Ga-As bond breaking by HF2⁻(aq) in GaAs modeled as a Ga(OH)2(H2O)-AsH2 cluster, pathway with the entering group first bound to the metal, at 1 M etchant with 3 more explicit waters; ωB97M-V/SMD//B3LYP-D4 (remark: this method missed its lab check; includes the metal's uptake of water; the metal may hold too few waters); IM2 electronic energy vs. isolated reactants (non-water ligand added to metal, target bond unbroken) -52.5 kJ mol⁻¹